Simulation summary

compound & space group & method & result \\
\hline
RbMoO(PO4)Cl & P4/nmm & r²SCAN+U & electron mass (in the ab plane) 7.0 m_e \\
Cs2LiAlAs2 & Ibam, orthorhombic & r²SCAN+rVV10 & electron mass (along a) 0.49 m_e; electron mass (along c) 0.51 m_e; electron mass (along b) 3.0 m_e \\
MgV3O(PO4)3 & P2_1, monoclinic & r²SCAN+U & electron mass (along b) 3.0 m_e \\
SrGaMoO5 & C2/c & r²SCAN+U & electron mass (along c) 1.3 m_e; electron mass (normal to the bc plane) 2.5 m_e; electron mass (along b) 17 m_e \\
RbSrBeBr5 & C2/c & r²SCAN+rVV10 & electron mass (along b) 0.37 m_e; electron mass (normal to the bc plane) 0.39 m_e; electron mass (along c) 0.44 m_e \\
Mg2Sn3O8 & C2/m, monoclinic & r2SCAN & electron mass (at 4° from the normal to the bc plane) 0.37 m_e; electron mass (across that direction) 0.31 m_e \\
HgSnTeO6 & P-31c, trigonal & r2SCAN & electron mass (in the ab plane) 0.22 m_e; electron mass (along c) 0.23 m_e \\
Cs3Er2Br9 & R-3c, rhombohedral & r²SCAN+rVV10 & electron mass (in the ab plane) 9.1 m_e; electron mass (along c) 1.7 m_e \\
Rb2KSnF8 & P2/m, monoclinic & r2SCAN & electron mass (along c) 3.7 m_e \\
KGaPo2 & I4/mcm & r²SCAN+rVV10 & electron mass (in the ab plane) 0.24 m_e; electron mass (along c) 0.23 m_e \\
TlMnCrS3 & P2_1/m, monoclinic & r2SCAN & electron mass (along b) 0.65 m_e; electron mass (along a) 1.1 m_e; electron mass (normal to the ab plane) 11 m_e \\
NaGaI2 & P4/mmm & r²SCAN+rVV10 & electron mass (in the ab plane) 0.21 m_e; electron mass (along c) 0.85 m_e \\